First-principles data

Calculations on a free-standing (-111) film of 6 cation layers cut from monoclinic (P21/c) Hf0.5Zr0.5O2 (Hf and Zr in alternate planes, bare, doped with 1 Ce for Hf per 44 Å² cell, dopants in the second cation layer) with LDA on r2SCAN+rVV10 geometries (remark: the same calculation in r2SCAN+rVV10 missed its lab check) yield a segregation energy from the film's middle (negative if favorable) of -0.038 eV per Ce.

Calculations on a vacuum-separated HfO$_2$ (100) slab containing 6 cation planes and constructed from the non-centrosymmetric orthorhombic structure (space group Pca2_1) (c-axis polarization, (1×2) surface cell, unpassivated, 1 Ce on Hf sites in a 51 Å² cell, dopants in the second cation layer) with PBEsol on r2SCAN+rVV10 geometries (remark: the same calculation in r2SCAN+rVV10 missed its lab check) yield a segregation energy from the film's middle (negative if favorable) of -0.107 eV per Ce.